When SbPS2 (C2/c, monoclinic) is calculated with r2SCAN+D4, the ΔHf is -0.2 eV atom⁻¹.
When RbLiS2O7 (P1, triclinic) (no spin) is calculated with r2SCAN, the calculated band gap is 6.3 eV.
When CaSm3H6 (R-3m, rhombohedral) is calculated with PBE, the mean atomic volume is 16 Å³ per atom.
When LaCu4Cl12 (Im-3, cubic) is calculated with r2SCAN, the ΔHf is -1.1 eV atom⁻¹.